Computed values

Compound & Space group & System & Theory & Result \\
\hline
Zn2Ge3O8 & C2/m, #12 & temp. 300 K & r2SCAN & frequency at which the normalised accumulated lattice thermal conductivity for 100 nm crystallites reaches 50% 87 cm-1; frequency at which the normalised accumulated lattice thermal conductivity for 100 nm crystallites reaches 90% 293 cm-1 \\
KNaNdNbO5 & P4/nmm, #129 & - & r2SCAN & enthalpy of formation -2.90 eV per atom \\
cinnabar-type HgO & - & - & r2SCAN + SOC & intrinsic Seebeck coefficient along the a axis at 900 K -309 uV/K; intrinsic c-axis thermopower at 900 K -510 uV/K \\
huntite-type YGa3(BO3)4 & - & - & r2SCAN & mean atomic volume 9.6 Å³/atom \\